Simulation summary

1. Si-rich hydrogenated amorphous silicon nitride (a-SiN:H, 13 at.% H, Si52N56H16 supercell), reaction Si-H + NH3 → Si-NH2 + H2 of one molecule with one Si-H bond, at one 1.48 Å bond picked for a low transition state, with the attacked Si bonded to 1 H and 3 N, and the leaving H to 1 Si, with the molecule beside it, before it reacts: r2SCAN+rVV10 (remark: the glass is a bond-switching model; other bonds change too) distance from the attacked Si to the leaving H 1.48 Å, distance from the attacked Si to the molecule's N 3.15 Å, distance from the molecule's N to the transferred H 1.02 Å, distance from the leaving H to the transferred H 1.79 Å
2. hydrogenated amorphous silicon, with 10% H (modelled as H12Si108), reaction Si-H + H2S → Si-SH + H2 of one molecule with one Si-H bond, at one 1.49 Å bond picked as typical, with the attacked Si bonded to 2 H and 2 Si, and the leaving H to 1 Si, with the molecule beside it, before it reacts: r2SCAN+rVV10 (remark: a learned potential made the glass) distance from the attacked Si to the leaving H 1.48 Å, distance from the attacked Si to the molecule's S 3.48 Å, distance from the molecule's S to the transferred H 1.35 Å, distance from the leaving H to the transferred H 2.14 Å
3. hydrogenated amorphous silicon carbide (a-SiC:H, 42 at.% H, Si40C44H60 cell), reaction Si-H + H2S → Si-SH + H2 of one molecule with one Si-H bond, at one 1.48 Å bond picked as typical, with the attacked Si bonded to 1 H, 1 C and 2 Si, and the leaving H to 1 Si, with the molecule beside it, before it reacts: r2SCAN+rVV10 (remark: the glass is a bond-switching model) distance from the attacked Si to the leaving H 1.49 Å, distance from the attacked Si to the molecule's S 4.35 Å, distance from the molecule's S to the transferred H 1.34 Å, distance from the leaving H to the transferred H 1.87 Å